DFT results

[PBE] t-HfO2, (100) slab, 14.2-Å-thick slab: valence band maximum below the vacuum level = 5.64 eV
[HSE06@PBE] MgPb2SSe2 (No. 164): theoretical largest gap near E_F = 0.904 eV, theoretical electronic gap between occupied and empty levels = 0.904 eV